Compound & Space group & System & Functional & Remark & Result \\
\hline
monoclinic HfO2 & P21/c & La on Hf's site next to a vacancy of O, in its lowest form at each charge & HSE06 & the supercell may bias an open shell's anisotropy; not checked against measurements & transition level above the valence band top at a hydrostatic volume change of -1.5% (+1/0) 3.954 eV; transition level above the valence band top at a hydrostatic volume change of +1.5% (+1/0) 3.968 eV; transition level above the valence band top at -2% biaxial strain in the (001) plane (+1/0) 4.038 eV; transition level above the valence band top at +2% biaxial strain in the (001) plane (+1/0) 3.935 eV; transition level above the valence band top at -1% strain under uniaxial stress along [100] (+1/0) 3.992 eV; transition level above the valence band top at +1% strain under uniaxial stress along [100] (+1/0) 3.916 eV \\
4H-silicon carbide & P63mc & complex formed by an interstitial hydrogen atom and a vanadium-for-silicon substitution, most stable configuration of each charge state & HSE06 & not checked against measurements & transition level above the valence band top at a hydrostatic volume change of -1.5% (+1/0) 1.277 eV; transition level above the valence band top at a hydrostatic volume change of +1.5% (+1/0) 1.245 eV; transition level above the valence band top at -2% biaxial strain in the (001) plane (+1/0) 1.205 eV; transition level above the valence band top at +2% biaxial strain in the (001) plane (+1/0) 1.104 eV; transition level above the valence band top at -1% strain under uniaxial stress along [100] in the most favourable orientation (+1/0) 1.202 eV; transition level above the valence band top at +1% strain under uniaxial stress along [100] in the most favourable orientation (+1/0) 1.211 eV \\
germanium-I & - & complex formed by a substitutional nitrogen atom and a substitutional indium atom, most stable configuration of each charge state & HSE06 & - & transition level above the valence band top at a hydrostatic volume change of -1.5% (0/-1) 0.596 eV; transition level above the valence band top at a hydrostatic volume change of +1.5% (0/-1) 0.537 eV; transition level above the valence band top at -2% biaxial strain in the (001) plane in the most favourable orientation (0/-1) 0.501 eV; transition level above the valence band top at +2% biaxial strain in the (001) plane in the most favourable orientation (0/-1) 0.325 eV; transition level above the valence band top at -1% strain under uniaxial stress along [110] in the most favourable orientation (0/-1) 0.508 eV; transition level above the valence band top at +1% strain under uniaxial stress along [110] in the most favourable orientation (0/-1) 0.504 eV \\
wurtzite GaN & P63mc & Mn on Ga's site next to interstitial Li, in its lowest form at each charge & HSE06 & the pair may not be bound; not checked against measurements & transition level above the valence band top at a hydrostatic volume change of -1.5% (+2/+1) 0.508 eV; transition level above the valence band top at a hydrostatic volume change of +1.5% (+2/+1) 0.479 eV; transition level above the valence band top at -2% biaxial strain in the (001) plane (+2/+1) 0.392 eV; transition level above the valence band top at +2% biaxial strain in the (001) plane (+2/+1) 0.399 eV; transition level above the valence band top at -1% strain under uniaxial stress along [100] in the most favourable orientation (+2/+1) 0.435 eV; transition level above the valence band top at +1% strain under uniaxial stress along [100] in the most favourable orientation (+2/+1) 0.452 eV \\